Task: estimate the r2SCAN+rVV10 result for InSbTe2 (R-3m).
Answer: shear modulus 26 GPa and Young's modulus 65 GPa

Task: estimate the r2SCAN, from the Fermi surface result for Ba2Cd3Bi4 (Cmce).
Answer: mean plasma frequency 2.75 eV

Q: What does r2SCAN+rVV10 give for Ba3Ge2Sb4 (P21/c)?
A: The shear modulus is 20 GPa and the Young's modulus is 51 GPa.

Task: estimate the first-order quasi-harmonic phonons in HSE06 (with r2SCAN's k-mesh correction) result for Al2GeTe (I-42d).
Answer: volume at 300 K with vibrations by HSE06 26.98 Å³ per atom and share of the positive part of the expansion at 300 K that modes with a negative Grüneisen parameter cancel, by HSE06 19 %